Task: estimate the r2SCAN+DMFT at 600 K with no U on the anions result for the strontium titanium vanadium oxide SrTiV₃O₁₀ (space group P1̄) (double counting: following, bands: r2scan, kelvin: 600, wavelength: 633).
Answer: reflectance at 633 nm by DMFT 13 %, absorption coefficient at 633 nm by DMFT 2.3 per μm, photon energy at which an insulator's absorption reaches 5 per μm by DMFT 1.3 eV and solar absorptance of an insulator's 200 nm film by DMFT 39 %

Task: estimate the r2SCAN+DMFT at 600 K with no U on the anions result for the silver ruthenium oxide AgRuO₄ (space group I4₁/a).
Answer: reflectance at 633 nm by DMFT 35 % and paramagnet's gap in DMFT's optics 0.0 eV

Task: estimate the r2SCAN+DMFT at 1200 K with no U on the anions result for CrVO4-type VPO4 (space group Cmcm) (double counting: following, bands: r2scan, kelvin: 1200, wavelength: 633).
Answer: reflectance at 633 nm by DMFT 9 %

Q: What does r2SCAN+DMFT at 600 K with no U on the anions and a fixed double counting give for the sodium copper oxide Na₂CuO₂ (space group Cmc2₁) (double counting: fixed, bands: r2scan, kelvin: 600, wavelength: 633) (remark: as a metal, which may be false)?
A: The reflectance at 633 nm by DMFT is 13 %.